First-principles data

According to r2SCAN+rVV10, orthorhombic Cr$_3$Pt$_5$ (space group Cmmm, no. 65) has a density of states within about 0.4 eV of the Fermi level of 0.922 states/eV per atom, a spin polarisation near the Fermi level of 69.39 % and a largest spin moment on one atom of 3.274 μB.
At the r2SCAN+rVV10 level, rhombohedral CsAcS$_2$ (11$\bar{2}$0) (space group R3m, no. 160) (8.8 Å film) shows an electron affinity of 1.41 eV.
At the SOGGA11 level, triclinic Ag$_5$Au$_3$O$_8$ (space group P$\bar{1}$, no. 2) shows a density of states within about 0.4 eV of the Fermi level of 0.312 states/eV per atom.
According to rMS-RPBEl, O at the S position (5-fold site) in triclinic Sc$_3$S$_4$ (space group P$\bar{1}$, no. 2) (1 in 16) (remark: doubtful: it includes the strain energy of another functional's geometry) has a substitution energy of -1.01 eV.
According to r2SCAN+SOC, tetragonal AgF$_2$ (101) (space group I4/mcm, no. 140) (8.6 Å film) has a work function of 6.91 eV.
According to r²SCAN, P substituting for Te in PdTe2 (space group P-3m1) (1 in 18) has a substitution energy of 0.83 eV.
According to evGW0@PBEsol, monoclinic SnSeTe (space group C2, no. 5) has an onset of strong absorption (10 per μm) of 1.200 eV, a reflectance at 589 nm of 54.70 %, a refractive index at 589 nm of 3.864, an extinction coefficient at 589 nm of 3.235, a refractive index at 193 nm of 1.259 and an extinction coefficient at 193 nm of 2.064.
According to r2SCAN+SOC, Pb at the Sn position (5-fold site) in orthorhombic Sr$_2$Rh$_4$Sn$_3$Sb (space group C222, no. 21) (1 in 9) (remark: doubtful: it includes the strain energy of another functional's geometry) has a substitution energy of 0.73 eV.
At the HISS level, a neutral missing Te atom in a sheet of SiBiTe$_3$ (30-atom cell) shows an electron affinity of 4.16 eV.
According to HSE06, tetragonal In$_4$GeS$_3$ (space group I4/mmm, no. 139) (remark: doubtful: it includes the strain energy of another functional's geometry) has a formation energy of -0.34 eV/atom.
At the PBEsol level, neutral antisite Al on the In sublattice in tetragonal ordered In$_{0.5}$Ga$_{0.375}$Al$_{0.125}$Se (space group P$\bar{4}$2m, no. 111) (32-atom cell, from the pure elements) shows a formation energy of 0.40 eV.
At the SevenNet-l3i5 (machine-learned potential) level, BaAl2Ge2 (space group I4/mmm) (remark: doubtful: it relaxed to a cell whose proportions differ from the given one's by over 8%) shows a formation energy of -0.41 eV/atom.
According to rMS-RPBEl, orthorhombic Y$_4$BiTe$_3$ (space group Cmmm, no. 65) has a density of states within about 0.4 eV of the Fermi level of 0.518 states/eV per atom.
At the r2SCAN+D3(BJ) level, a sheet of CaPS3 (space group R-3) (2 layers) shows a hole mass (harmonic mean over directions) of 2.396 m_e.
At the r²SCAN level, orthorhombic Ti$_5$VGa$_6$ (001) (space group Immm, no. 71) (5.8 Å film) shows a mean distance to the nearest neighbour of 2.748 Å, a distance between the film's outermost nuclei of 3.974 Å and a shortest distance between two atoms of 2.693 Å.
According to optB88-vdW, cubic CaRhCu$_4$ (space group F$\bar{4}$3m, no. 216) has a density of states within about 0.4 eV of the Fermi level of 0.404 states/eV per atom.
According to PBEsol, Nb at the Ta position (next to 6 Ir, 5 Si and 4 Ta) in monoclinic ZrTa$_3$Ir$_4$Si$_4$ (space group Pm, no. 6) (1 in 6) has a density of states within about 0.4 eV of the Fermi level of 0.418 states/eV per atom.
According to rev-vdW-DF2, tetragonal WAl (110) (space group P4/nmm, no. 129) (11.5 Å film) has a calculated band gap of 0.00 eV.
According to r2SCAN+SOC, monoclinic Hf$_9$BiSi$_5$ (space group C2/m, no. 12) (far pair) has a density of states within about 0.4 eV of the Fermi level of 0.566 states/eV per atom.
At the r²SCAN level, Cd at the Al position (site 2 of 3) in triclinic ordered In$_{0.2}$Ga$_{0.2}$Al$_{0.6}$P (space group P1, no. 1) (1 in 12) shows a calculated widest gap near the Fermi level of 1.764 eV and a calculated gap between filled and empty levels of 0.000 eV.
According to r²SCAN, a neutral Pd vacancy in MgPd2Zn (space group I4/mmm) (32-atom cell, from the pure elements) has a formation energy of 1.70 eV.
According to PET-OMat-S (machine-learned potential), a neutral S vacancy (site 1 of 3) in Mg2Pb3S3Se2 (space group Cm) (30-atom cell, from the pure elements) has a formation energy of 2.54 eV.
At the HISS level, a sheet of AsSBr (space group P21/m) (1 layer) shows a calculated smallest direct gap of 2.611 eV.
According to vdW-DF3-opt2, tetragonal Y$_{10}$FeNiTe$_8$ (space group P4/m, no. 83) has a volume of 27.7 Å³/atom.
At the r²SCAN level, Cu3PS4 (space group P-43m) shows a density of states within about 0.4 eV of the Fermi level of 0.181 states/eV per atom.
At the MACE-MPA-0 (machine-learned potential) level, Si at the Al position (12-fold site) in tetragonal Ti$_2$Co$_3$Al$_3$ (space group P4mm, no. 99) (1 in 12) shows a substitution energy of -0.15 eV.
At the r²SCAN level, Co2Ni7 (space group P-31m) shows a lattice constant a of 4.257 Å, a lattice constant c of 6.047 Å, a density of 9.249 g/cm³, a mean distance to the nearest neighbour of 2.452 Å and a shortest distance between two atoms of 2.450 Å.
At the PBEsol level, neutral phosphorus on the ruthenium site (P_Ru) in skutterudite CeP₁₂Ru₄ (calculated in a cell of 34 atoms) (remark: doubtful: the moment doesn't fit the electron count, so bands are partly filled on this k-mesh) shows a net spin moment of the cell of 2.011 μB and a largest spin moment on one atom of 0.801 μB.
According to BLYP, tetragonal SrMg$_2$Ag$_4$ (100) (space group I4/mmm, no. 139) (14.3 Å film) has a work function of 3.65 eV.
At the r2SCAN+D3(BJ)+SOC level, cubic RhAuCuZn (110) (space group F$\bar{4}$3m, no. 216) (4.3 Å film) shows a work function of 4.86 eV.
According to HSE06+D3(BJ), a sheet of Zr3VS8 (space group R-3m) (2 layers) has a net magnetic moment of 0.08 μB/atom.
At the r²SCAN level, a 2D sheet of hexagonal TaTe$_2$ (space group P$\bar{6}$m2, no. 187) (2 layers) shows a work function of 5.07 eV.